Simulation summary

- Bi3SbGe2O10 in P1, triclinic: MACE-MPA-0 (machine-learned potential) modulus of rigidity (Hill average) 37.34 GPa, aggregate Young's modulus Y (VRH) 88.79 GPa, ω_max(Γ) of the simulation cell 756.7 cm^-1, mixing energy relative to Bi2GeO5 and Sb2GeO5 in the Cmc21 structure -4.666 meV/atom, Poisson's ratio (Voigt–Reuss–Hill average) 0.189, polycrystalline longitudinal elastic wave velocity v_l 3.694 km s⁻¹
- Nb2TaTiN4 in P4mm, tetragonal: PET-OMat-S (machine-learned potential) modulus of rigidity (Hill average) 117.3 GPa, aggregate Young's modulus Y (VRH) 309.9 GPa, elastic modulus C11 473.2 GPa, elastic modulus C12 284.5 GPa, elastic modulus C13 161.3 GPa, elastic modulus C33 456.7 GPa
- BiYLi2Te4 in P2/m, monoclinic: PET-MAD-S 1.6 (machine-learned potential) modulus of rigidity (Hill average) 18.48 GPa, aggregate Young's modulus Y (VRH) 46.34 GPa, Poisson's ratio (Voigt–Reuss–Hill average) 0.254, polycrystalline longitudinal elastic wave velocity v_l 3.103 km s⁻¹, transverse acoustic velocity v_T in polycrystalline form 1.782 km s⁻¹, Debye temperature (elastic) 191.1 K
- CuMnSrP2 in I-4m2, tetragonal: PET-OMat-S (machine-learned potential) (remark: not the ground state) modulus of rigidity (Hill average) 31.66 GPa, aggregate Young's modulus Y (VRH) 80.94 GPa, elastic modulus C11 124.9 GPa, elastic modulus C12 43.59 GPa, elastic modulus C13 40.84 GPa, elastic modulus C33 70.13 GPa
- Na5PS in P4/mmm, tetragonal: GGA-PBEsol modulus of rigidity (Hill average) 19.49 GPa, aggregate Young's modulus Y (VRH) 47.66 GPa, elastic modulus C11 61.49 GPa, elastic modulus C12 6.40 GPa, elastic modulus C13 19.83 GPa
- sodium hafnate in C2/c, monoclinic: GGA-PBEsol modulus of rigidity (Hill average) 29.89 GPa, aggregate Young's modulus Y (VRH) 77.67 GPa, Poisson's ratio (Voigt–Reuss–Hill average) 0.299, polycrystalline longitudinal elastic wave velocity v_l 4.518 km s⁻¹, transverse acoustic velocity v_T in polycrystalline form 2.418 km s⁻¹
- Zn2HgSe2Te in Cm: GGA-PBEsol (remark: doubtful: it relaxed to a cell whose proportions differ from the given one's by over 8%) modulus of rigidity (Hill average) 19.34 GPa, aggregate Young's modulus Y (VRH) 51.69 GPa, elastic modulus C11 79.03 GPa, elastic modulus C12 36.67 GPa, elastic modulus C13 36.30 GPa, elastic modulus C33 100.4 GPa
- ZnRuZrSc in F-43m, cubic: MACE-MPA-0 (machine-learned potential) modulus of rigidity (Hill average) 39.62 GPa, aggregate Young's modulus Y (VRH) 107.0 GPa, elastic modulus C11 169.5 GPa, elastic modulus C12 93.28 GPa, elastic modulus C44 40.65 GPa, Poisson's ratio (Voigt–Reuss–Hill average) 0.350
- ordered Cs0.25Rb0.25K0.5O in C2, monoclinic: GGA-PBEsol modulus of rigidity (Hill average) 11.54 GPa, aggregate Young's modulus Y (VRH) 30.73 GPa, ω_max(Γ) of the simulation cell 838.5 cm^-1, mixing energy relative to CsKO2 and RbKO2 in the C2/c structure 1.673 meV/atom, Poisson's ratio (Voigt–Reuss–Hill average) 0.331, polycrystalline longitudinal elastic wave velocity v_l 3.590 km s⁻¹
- SnZnAsSb in Cc, monoclinic: PET-MAD-S 1.6 (machine-learned potential) modulus of rigidity (Hill average) 28.30 GPa, aggregate Young's modulus Y (VRH) 71.70 GPa, Poisson's ratio (Voigt–Reuss–Hill average) 0.267, polycrystalline longitudinal elastic wave velocity v_l 3.983 km s⁻¹, transverse acoustic velocity v_T in polycrystalline form 2.247 km s⁻¹, Debye temperature (elastic) 244.5 K
- GaCuBe2Se4 in I-42m, tetragonal: MACE-MPA-0+D3(BJ) (machine-learned potential) modulus of rigidity (Hill average) 35.28 GPa, aggregate Young's modulus Y (VRH) 91.92 GPa, elastic modulus C11 103.8 GPa, elastic modulus C12 59.88 GPa, elastic modulus C13 64.08 GPa, elastic modulus C33 116.8 GPa
- MgS in R3m: r²SCAN modulus of rigidity (Hill average) 21.28 GPa, aggregate Young's modulus Y (VRH) 57.18 GPa, elastic modulus C11 92.69 GPa, elastic modulus C12 50.55 GPa, elastic modulus C13 41.96 GPa
- ordered AgHgPSe1.5S2.5 in P1, triclinic: PET-OMAD-S+D3(BJ) (machine-learned potential) modulus of rigidity (Hill average) 18.82 GPa, aggregate Young's modulus Y (VRH) 49.58 GPa, ω_max(Γ) of the simulation cell 528.1 cm^-1, mixing energy relative to AgHgPS4 and AgHgPSe4 in the Pc structure 0.646 meV/atom, Poisson's ratio (Voigt–Reuss–Hill average) 0.317, polycrystalline longitudinal elastic wave velocity v_l 3.400 km s⁻¹
- AgBa2As in R-3m, rhombohedral: GGA-PBEsol modulus of rigidity (Hill average) 11.75 GPa, aggregate Young's modulus Y (VRH) 30.08 GPa, elastic modulus C11 43.24 GPa, elastic modulus C12 14.08 GPa, elastic modulus C13 17.68 GPa
- Ag2GaBSeS3 in P1: PET-OMAD-S (machine-learned potential) modulus of rigidity (Hill average) 22.50 GPa, aggregate Young's modulus Y (VRH) 60.96 GPa, ω_max(Γ) of the simulation cell 616.4 cm^-1, mixing energy relative to Ag2GaBS4 and Ag2GaBSe4 in the I-4 structure 1.282 meV/atom, Poisson's ratio (Voigt–Reuss–Hill average) 0.354, polycrystalline longitudinal elastic wave velocity v_l 4.394 km s⁻¹
- MnAg3S4 in I-42m: MACE-MPA-0 (machine-learned potential) modulus of rigidity (Hill average) 10.88 GPa, aggregate Young's modulus Y (VRH) 30.62 GPa, elastic modulus C11 65.79 GPa, elastic modulus C12 52.39 GPa, elastic modulus C13 50.31 GPa, elastic modulus C33 61.40 GPa
- LaCaCsI6 in P312, trigonal: PET-MAD-S 1.6 (machine-learned potential) modulus of rigidity (Hill average) 2.93 GPa, aggregate Young's modulus Y (VRH) 7.88 GPa, elastic modulus C11 16.52 GPa, elastic modulus C12 9.22 GPa, elastic modulus C13 6.90 GPa, elastic modulus C33 7.13 GPa
- ordered SnPtS3Te0.5Se0.5 in Cm, monoclinic: PET-OMat-S+D3(BJ) (machine-learned potential) (remark: doubtful: it relaxed to a cell whose proportions differ from the given one's by over 8%) modulus of rigidity (Hill average) 29.08 GPa, aggregate Young's modulus Y (VRH) 72.59 GPa, ω_max(Γ) of the simulation cell 323.3 cm^-1, mixing energy relative to SnPtS3Se and SnPtS3Te in the Pm structure 1.261 meV/atom, Poisson's ratio (Voigt–Reuss–Hill average) 0.248
- Al3Cu2Rh in Cmmm, orthorhombic: MACE-MPA-0 (machine-learned potential) modulus of rigidity (Hill average) 40.41 GPa, aggregate Young's modulus Y (VRH) 111.3 GPa, Poisson's ratio (Voigt–Reuss–Hill average) 0.377, polycrystalline longitudinal elastic wave velocity v_l 5.613 km s⁻¹, transverse acoustic velocity v_T in polycrystalline form 2.493 km s⁻¹, Debye temperature (elastic) 354.1 K
- ordered In0.5Ga1.5NAs in P3m1, trigonal: GGA-PBEsol modulus of rigidity (Hill average) 37.25 GPa, aggregate Young's modulus Y (VRH) 97.87 GPa, elastic modulus C11 135.8 GPa, elastic modulus C12 53.87 GPa, elastic modulus C13 57.18 GPa, elastic modulus C33 190.3 GPa
- IrCoGe2Si2 in R-3m, rhombohedral: PET-OMat-S (machine-learned potential) modulus of rigidity (Hill average) 35.45 GPa, aggregate Young's modulus Y (VRH) 98.22 GPa, elastic modulus C11 177.2 GPa, elastic modulus C12 105.2 GPa, elastic modulus C13 136.6 GPa, elastic modulus C33 194.6 GPa
- NbAlPb2O6 in Fm-3m, cubic: SevenNet-0 (machine-learned potential) modulus of rigidity (Hill average) 76.14 GPa, aggregate Young's modulus Y (VRH) 198.1 GPa, elastic modulus C11 248.7 GPa, elastic modulus C12 124.7 GPa, elastic modulus C44 87.38 GPa, Poisson's ratio (Voigt–Reuss–Hill average) 0.301
- ScGe2NbO8 in I-4m2: PET-OMat-S (machine-learned potential) modulus of rigidity (Hill average) 78.29 GPa, aggregate Young's modulus Y (VRH) 206.3 GPa, elastic modulus C11 317.3 GPa, elastic modulus C12 79.07 GPa, elastic modulus C13 130.7 GPa, elastic modulus C33 411.1 GPa
- AgCuLaGe2 in I-4m2, tetragonal: PET-OMat-S (machine-learned potential) modulus of rigidity (Hill average) 45.53 GPa, aggregate Young's modulus Y (VRH) 115.9 GPa, elastic modulus C11 142.3 GPa, elastic modulus C12 47.87 GPa, elastic modulus C13 61.57 GPa, elastic modulus C33 137.8 GPa
- ordered Al0.5In0.25Ga0.25As0.25Sb0.75 in Amm2, orthorhombic: PET-MAD-S 1.6 (machine-learned potential) modulus of rigidity (Hill average) 26.11 GPa, aggregate Young's modulus Y (VRH) 66.68 GPa, Poisson's ratio (Voigt–Reuss–Hill average) 0.277, calculated Vickers hardness (empirical relation) 3.942 GPa, polycrystalline longitudinal elastic wave velocity v_l 4.177 km s⁻¹, transverse acoustic velocity v_T in polycrystalline form 2.320 km s⁻¹
- Zn3BeSeTe3 in Pmm2, orthorhombic: GGA-PBEsol modulus of rigidity (Hill average) 28.27 GPa, aggregate Young's modulus Y (VRH) 72.40 GPa, Poisson's ratio (Voigt–Reuss–Hill average) 0.281, polycrystalline longitudinal elastic wave velocity v_l 4.082 km s⁻¹, transverse acoustic velocity v_T in polycrystalline form 2.254 km s⁻¹
- Al2RhTi in P4mm, tetragonal: PET-OMat-S (machine-learned potential) modulus of rigidity (Hill average) 54.35 GPa, aggregate Young's modulus Y (VRH) 142.6 GPa, elastic modulus C11 174.1 GPa, elastic modulus C12 121.5 GPa, elastic modulus C13 108.5 GPa, elastic modulus C33 132.7 GPa
- AlGaPbSe4 in P4/nbm, tetragonal: MACE-MPA-0 (machine-learned potential) modulus of rigidity (Hill average) 16.47 GPa, aggregate Young's modulus Y (VRH) 42.68 GPa, elastic modulus C11 45.79 GPa, elastic modulus C12 28.74 GPa, elastic modulus C13 20.49 GPa, elastic modulus C33 89.79 GPa
- ordered Ge0.1Si0.9 in R3m, rhombohedral: PET-OMat-S (machine-learned potential) modulus of rigidity (Hill average) 58.87 GPa, aggregate Young's modulus Y (VRH) 143.2 GPa, elastic modulus C11 170.4 GPa, elastic modulus C12 45.35 GPa, elastic modulus C13 36.63 GPa, elastic modulus C33 178.6 GPa
- ordered NaAl0.5Ga0.5Se2 in I-42m, tetragonal: GGA-PBEsol modulus of rigidity (Hill average) 15.02 GPa, aggregate Young's modulus Y (VRH) 38.90 GPa, ω_max(Γ) of the simulation cell 364.6 cm^-1, mixing energy relative to NaAlSe2 and NaGaSe2 in the I4/mcm structure 0.982 meV/atom, Poisson's ratio (Voigt–Reuss–Hill average) 0.295
- ordered CsLiMg0.5Zn0.5S2 in C222, orthorhombic: GGA-PBEsol modulus of rigidity (Hill average) 20.08 GPa, aggregate Young's modulus Y (VRH) 49.40 GPa, ω_max(Γ) of the simulation cell 453.4 cm^-1, mixing energy relative to CsLiMgS2 and CsLiZnS2 in the I-4m2 structure 2.796 meV/atom, Poisson's ratio (Voigt–Reuss–Hill average) 0.230, polycrystalline longitudinal elastic wave velocity v_l 4.006 km s⁻¹
- CrVMoNbC2 in P4mm, tetragonal: MACE-MPA-0 (machine-learned potential) modulus of rigidity (Hill average) 139.4 GPa, aggregate Young's modulus Y (VRH) 358.2 GPa, elastic modulus C11 484.1 GPa, elastic modulus C12 249.4 GPa, elastic modulus C13 138.4 GPa, elastic modulus C33 489.3 GPa